Calculated properties

Ni(tmeda)(CH3)Cl adsorbed on Al/Ni-terminated NiAl(110), tmeda: tetramethylethylenediamine | rev-vdW-DF2 (remark: a bond is so stretched that an adsorbate may be little more than its pieces) | shortest interfacial Ni–Al bond, adsorbate Ni to surface Al: 2.46 Å | shortest Ni_ads–Ni_surf distance: 2.67 Å | shortest interfacial C–Al bond, adsorbate C to surface Al: 2.22 Å | shortest interfacial Cl–Al bond, adsorbate Cl to surface Al: 2.27 Å | r(Ni–C) within the adsorbate: 1.99 Å | max. C-N bond length (adsorbate): 1.48 Å